Calculated properties

We ran r2SCAN+D3(BJ) on Hg3Sb2AsP3 (space group Cm) and found that its volume is 27 Å3/atom.
We ran r²SCAN on orthorhombic ZrAu (space group #63) and found that its volume is 20 Å3/atom.